DFT results

r²SCAN gives zb-AlN:B,Gd with B on 16.7% and Gd on 16.7% of cation sites (cell and ions relaxed to zero stress, single Al<sub>32</sub>B<sub>8</sub>Gd<sub>8</sub>N<sub>48</sub> SQS cell) (remark: not checked against measurements; sensitive to the k-mesh or electronic state) an energy relative to the wurtzite phase of 59.9 meV per formula unit.
r²SCAN predicts that a Ga atom (bonded to 4 O; 3.06 Å from the defect) at interstitial H (charge -1; as a hydroxyl; nearest metals Zn at 2.5 Å, Ga at 2.5 Å, Ga at 2.6 Å, Zn at 2.9 Å and Ga at 3.1 Å) in amorphous In-Ga-Zn oxide (In:Ga:Zn = 1:2:1) (remark: not checked against measurements; a learned potential made the glass; it may ionize in a larger cell; metals trap two of the electrons, and in HSE06 such forms are almost never as stable as charge +1; includes a lasting rearrangement of the glass; without the cell's charged background, about 0.2 eV higher per unit of positive charge; with the core hole its sign may differ) has an initial-state Ga 1s core-level shift (CLS) from the mean Ga binding energy in the defect-free film of -0.47 eV and an initial-state chemical shift of the Ga 1s XPS binding energy from the same atom's defect-free value of -0.39 eV.